With DFT-r2SCAN, we obtain for an extra Ni atom in amorphous SiBCN with 8% H (charge +1, mean over cells' lowest sites) (remark: this method missed its lab check; the glass is a bond-switching model; the guest binds to a flaw of the glass in some cells; charge or spin leaves the guest in some cells) a distance from Ni to its nearest atom of 1.95 Å.
Calculations on nickel impurity on a germanium site at a pure-edge Lomer dislocation in Ge (Fd-3m) (Burgers vector 1/2⟨110⟩, line along ⟨110⟩, glide plane (001), core structure: 5/7 ring, one defect per 16.1 Å of line) with DFT-r2SCAN (remark: the crystal between the cell's cores is strongly sheared) yield a distance from Ni to its nearest atom (in the bulk, charge 0) of 2.30 Å, a Löwdin charge of Ni (in the bulk, charge 0) of 0.63 e, a Hirshfeld moment of Ni (in the bulk, charge 0) of 0.79 μB and a relaxation volume (in the bulk, charge 0) of -7.8 Å³.
Calculations on nickel interstitial in amorphous AlN (charge +1, mean over cells' lowest sites) with DFT-r2SCAN (remark: this method missed its lab check; a learned potential made the glass) yield a distance from Ni to its nearest atom of 1.82 Å.